Simulation summary

Q: What does r2SCAN give for the praseodymium zinc germanide Pr2Zn6Ge3 [P-62m]?
A: The per-atom electron population of the occupied Ge(4p) states is 3.7 and the mean energy of the filled germanium 4p states measured from the Fermi level is -3.34 eV.

Task: estimate the r2SCAN result for La3Au4Ga4 [Immm].
Answer: per-atom electron population of the occupied Ga(4s) states 1.3, mean energy of the filled gallium 4s states measured from the Fermi level -6.36 eV, per-atom electron population of the occupied Ga(4p) states 2.3 and mean energy of the filled gallium 4p states measured from the Fermi level -2.67 eV

Task: estimate the r2SCAN+U result for the rubidium manganese zirconium fluoride RbMnZrF7 [Cmcm].
Answer: per-atom electron population of the occupied F(2p) states 5.6 and barycentre of the filled part of the F 2p band referenced to the valence band edge E_v -3.80 eV

Q: What does r2SCAN give for the lithium yttrium bismuth sulfide Li4Y3BiS8 [R-3m]?
A: The per-atom electron population of the occupied Y(4d) states is 1.8, the per-atom electron population of the occupied Bi(6s) states is 2.0, the barycentre of the filled part of the Bi 6s band referenced to the valence band edge E_v is -9.46 eV, the per-atom electron population of the occupied Bi(6p) states is 2.1, the per-atom electron population of the occupied S(3p) states is 4.9 and the barycentre of the filled part of the S 3p band referenced to the valence band edge E_v is -2.00 eV.